Task: estimate the DFT-PBEsol result for CuTi (Pm-3m) (on the lattice of CuZr) (remark: doubtful).
Answer: density of states within about 0.2 eV of the Fermi energy 0.883 states/eV per atom and spin polarization around the Fermi energy 1.50 %